Ca2 In3 Pt2 Sn1 (space group Cm), Zn-for-In substitution (Zn_In) (next to 5 Ca, 3 In, 3 Pt and 1 Sn), doped with 16.7% zinc / HSE12s / mean density of states in a window of roughly ±0.4 eV centred on E_F 0.322 states/eV per atom
NaCl-type InP, Ge-for-P substitution (Ge_P), substitution level 1/16 / r²SCAN+SOC / mean density of states in a window of roughly ±0.4 eV centred on E_F 0.441 states/eV per atom